Task: estimate the GFN1-xTB (tight binding) result for MoNbS<sub>3</sub>Se (space group P3m1) (at 3 GPa).
Answer: density of states within about 0.2 eV of the Fermi energy 0.761 states/eV per atom